{"formula": "CaS3", "sg": "Aea2", "case": "plane: (0 0 1), donors: 10, acceptors: 10, bias: 0.3, permittivity: 9.74", "xc": "HSE06 with spin-orbit coupling, on the junction's k-mesh", "calculated band gap of the junction's crystal, with spin-orbit coupling [eV]": 1.84}
{"formula": "ilmenite NaBiO₃", "xc": "HSE06 with spin-orbit coupling, on the junction's k-mesh", "calculated band gap of the junction's crystal, with spin-orbit coupling [eV]": 2.65}
{"formula": "wurtzite LiBr", "sg": "P63mc", "xc": "HSE06 with spin-orbit coupling, on the junction's k-mesh", "calculated band gap of the junction's crystal, with spin-orbit coupling [eV]": 5.99}
{"formula": "rock-salt MgS", "xc": "HSE06 with spin-orbit coupling, on the junction's k-mesh", "calculated band gap of the junction's crystal, with spin-orbit coupling [eV]": 3.77}
{"formula": "BiSbSeBr", "sg": "R-3m, No. 166", "xc": "HSE06 with spin-orbit coupling, on the junction's k-mesh", "calculated band gap of the junction's crystal, with spin-orbit coupling [eV]": 0.00}
{"formula": "LiCuIn₂Te₄", "sg": "I-4, No. 82", "xc": "HSE06 with spin-orbit coupling, on the junction's k-mesh", "calculated band gap of the junction's crystal, with spin-orbit coupling [eV]": 1.26}
{"formula": "wurtzite-derived Zn₂PN₃", "xc": "HSE06 with spin-orbit coupling, on the junction's k-mesh", "calculated band gap of the junction's crystal, with spin-orbit coupling [eV]": 4.17}
{"formula": "BaSe₃", "sg": "Aea2, No. 41", "xc": "HSE06 with spin-orbit coupling, on the junction's k-mesh", "calculated band gap of the junction's crystal, with spin-orbit coupling [eV]": 1.33}
{"formula": "chalcopyrite ZnSiAs₂", "sg": "I-42d, No. 122", "xc": "HSE06 with spin-orbit coupling, on the junction's k-mesh", "calculated band gap of the junction's crystal, with spin-orbit coupling [eV]": 1.70}
{"formula": "PtIn₆Ge₂O₉", "sg": "Fm-3m, No. 225", "case": "donors: 40, acceptors: 10, bias: 0.3, permittivity: 13.4", "xc": "HSE06 with spin-orbit coupling, on the junction's k-mesh", "calculated band gap of the junction's crystal, with spin-orbit coupling [eV]": 2.48}
{"formula": "LiCuIn2Se4", "sg": "I-4", "xc": "HSE06 with spin-orbit coupling, on the junction's k-mesh", "calculated band gap of the junction's crystal, with spin-orbit coupling [eV]": 1.44}
{"formula": "ZnO", "xc": "HSE06 with spin-orbit coupling, on the junction's k-mesh", "calculated band gap of the junction's crystal, with spin-orbit coupling [eV]": 2.52}